DFT results

ωB97X-D3(BJ) gives gaseous PMe2(OSiMe3) (name: dimethyl(trimethylsiloxy)phosphine) a distance from the phosphorus centre to a ligand carbon atom of 1.830 angstrom, a R_P–O of 1.647 angstrom, a ∠C–P–C of 99 ° and a θ_C-P-O of 99 °.

PBE0-D3(BJ) predicts that gaseous P(iBu)Cl2 has a central-atom-to-ligand P-C distance of 1.837 angstrom, a central-atom-to-ligand P-Cl distance of 2.061 angstrom, an IAO atomic charge at the P centre of 0.66 e and a QTAIM charge on the central P of 1.57 e.

ωB97X-D3(BJ) gives gaseous P(vinyl)2 (name: divinylphosphorus) a distance from the phosphorus centre to a ligand carbon atom of 1.779 angstrom and a ∠C–P–C of 101 °.

ωB97X-D3(BJ) predicts that gaseous PMe2 (name: dimethylphosphorus) has a distance from the phosphorus centre to a ligand carbon atom of 1.840 angstrom and a ∠C–P–C of 98 °.

PBE0-D3(BJ) predicts that gaseous P(vinyl)3 has a central-atom-to-ligand P-C distance of 1.812 angstrom, an IAO atomic charge at the P centre of 0.60 e and a QTAIM charge on the central P of 1.71 e.

PBE0-D3(BJ) predicts that gaseous PMeCl2 has a central-atom-to-ligand P-C distance of 1.824 angstrom, a central-atom-to-ligand P-Cl distance of 2.061 angstrom, an IAO atomic charge at the P centre of 0.69 e and a QTAIM charge on the central P of 1.61 e.

ωB97X-D3(BJ) gives gaseous PMe2(NHMe)⁺ (doublet, cation of: dimethyl(methylamino)phosphine) a distance from the phosphorus centre to a ligand carbon atom of 1.796 angstrom, a R_P–N of 1.638 angstrom, a ∠C–P–C of 111 °, a C-P-N bond angle (min.) of 108 ° and a largest carbon–phosphorus–nitrogen bond angle of 110 °.

PBE0-D3(BJ) gives gaseous PEt2 a central-atom-to-ligand P-C distance of 1.847 angstrom, an IAO atomic charge at the P centre of 0.31 e and a QTAIM charge on the central P of 0.97 e.

ωB97X-D3(BJ) predicts that gaseous P(tBu)Cl2 (name: (tert-butyl)dichlorophosphine) has a distance from the phosphorus centre to a ligand carbon atom of 1.856 angstrom, a distance from the phosphorus centre to a ligand chlorine atom of 2.056 angstrom, a θ_C-P-Cl of 101 ° and a ∠Cl–P–Cl of 100 °.

PBE0-D3(BJ) gives gaseous PMe2F a central-atom-to-ligand P-C distance of 1.826 angstrom, a central-atom-to-ligand P-F distance of 1.620 angstrom, an IAO atomic charge at the P centre of 0.91 e and a QTAIM charge on the central P of 1.86 e.

ωB97X-D3(BJ) predicts that gaseous PMe3 (name: trimethylphosphine) has a distance from the phosphorus centre to a ligand carbon atom of 1.839 angstrom and a ∠C–P–C of 99 °.

PBE0-D3(BJ) predicts that gaseous PEt has a central-atom-to-ligand P-C distance of 1.840 angstrom, an IAO atomic charge at the P centre of 0.13 e and a QTAIM charge on the central P of 0.47 e.

PBE0-D3(BJ) gives gaseous P(tBu)3 a central-atom-to-ligand P-C distance of 1.910 angstrom, an IAO atomic charge at the P centre of 0.41 e and a QTAIM charge on the central P of 1.10 e.